Calculated properties

Q: What does r²SCAN give for YAl3O6 (C2/m) (-3.6% biaxial strain in the (001) plane)?
A: The avg. in-plane stress (+ = tension) is -14.12 GPa.